DFT results

compound & space group & case & functional & remark & result \\
\hline
monoclinic Hf$_{2}$Sn$_{2}$PtSe$_{10}$ & Cm & 2D slab, 1-layer slab & DFT (r2SCAN) & doubtful: it includes the strain energy of another functional's geometry & heat of formation -0.85 eV/atom \\
orthorhombic Sc$_{5}$Sb$_{4}$Se & Immm & neutral Sb self-interstitial (Sb$_{i}$), 30 atoms per supercell & OFR2 & - & DOS near E$_{F}$ (about ±0.4 eV) 0.289 states/eV per atom \\
inverse perovskite La$_{3}$InO & - & neutral vacant La site (Va$_{La}$), 40 atoms per supercell & v2-sregTM & - & DOS near E$_{F}$ (about ±0.4 eV) 0.670 states/eV per atom \\
hexagonal TaCo$_{3}$(0001) slab & P6$_{3}$/mmc & film 8.2 angstroms in thickness & DFT (r2SCAN) & - & electron work function 4.82 eV \\
orthorhombic ordered Ga$_{0.5}$Al$_{0.5}$As$_{0.5}$Sb$_{0.5}$(010) slab & Pmc2$_{1}$ & film 14.4 angstroms in thickness & DFT-PBEsol & - & electron affinity 4.33 eV \\
orthorhombic USeTe & Pnma & - & DFT-PBEsol & - & mean atomic volume 24.5 Å³ per atom \\
trigonal tin sesquiselenide & P$\bar{3}$m1 & 2D slab, 2-layer & MS0 & - & DOS near E$_{F}$ (about ±0.2 eV) 0.347 states/eV per atom \\
alpha-TeO2 & P41212 & Co substituting for Te, 1 in 8 & DFT-PBEsol & - & total magnetization of the cell 3 μ_B; largest on-site spin moment 1.910 μ_B \\